DFT results

DD-PBE0 on HSE06 geometries predicts that a F-for-O substitution paired with an O vacancy in α-Al2O3 (charge 0, spin 1/2, about C1 symmetry, nucleus: O with 4 Al at 1.85 to 1.97 Å, 3.37 Å from the atom with the most spin) has an isotropic ¹⁷O HFCC of -28.3 MHz, a ¹⁷O anisotropic hfi parameter (A∥ − a)/2 of -2.91 MHz, an oxygen-17 quadrupole coupling constant (QCC) of 2.23 MHz and a site spin magnetisation (Voronoi-cell integration) of 0.021 electrons. DFT-HSE06 predicts that an As-for-O substitution in beta-Ga2O3 (space group C2/m) (4-coordinate O site, mean O–Ga bond length 2.01 Å, spin-only moments 0 μB (charge +3) and 1 μB (charge +2), charge +2 in a higher-lying local minimum) (remark: it has rearranged away from the named sites; one charge is never the lowest (negative U); the host also self-traps holes; such barriers missed their lab check, and real ones can be far lower) has a hole capture barrier E_b (classical, CCD, initial charge state q = +2) of 0.51 eV. PBEsol ΔSCF on r2SCAN+rVV10 geometries predicts that a C atom (bonded to 3 H and O) of intact adsorbed SiMe3(OMe) on bare Mo(110) slab (surface coverage 0.89 nm⁻²) (remark: not checked against measurements) has a core-level C 1s binding-energy shift (relative to C bonded to 3 H and O in gaseous SiMe3(OMe), after adding the adsorbate-free surface's work function) of -0.94 eV. r2SCAN on r2SCAN+rVV10 geometries predicts that a surface O atom (bonded to Hf, and to Hf of the adsorbate; accepting an H bond from O; level with the adsorbate-free surface's top heavy atom) beside the adsorbed product of the step O-Hf(NEtMe)3* + O3 → O-Hf(NEtMe)2(NMeCHMe-OOOH)* (earlier: Hf(NEtMe)4 binds at O-H and loses NEtMe as HNEtMe) on hydroxylated monoclinic HfO2(-111) surface (2.3 terminal OH/nm², 2.3 bridging OH/nm²) (surface coverage 0.76 nm⁻²) (remark: the product may have lower forms) has a ground-state QTAIM charge of O of -1.23 e and a Bader charge on core-ionised O, counting the hole's positive charge of -0.75 e.